Computed values

PBEsol on HSE06 geometries predicts that Si_As-Si_As in GaAs (gallium arsenide) (charge -1, spin 1/2, about C2v symmetry, nucleus: As with 4 Ga at 2.44 to 2.48 Å, 4.01 Å from the atom with the most spin, mean of 4 alike) (remark: probably depends on the cell's size; the isotropic part lacks core polarization; in a test radical the isotropic part was over 25% off the all-electron value) has a ⁷⁵As isotropic hyperfine coupling constant a_iso of 2.67 MHz and a ⁷⁵As dipolar hyperfine coupling A_dip (A∥ = A_iso + 2A_dip) of 6.02 MHz.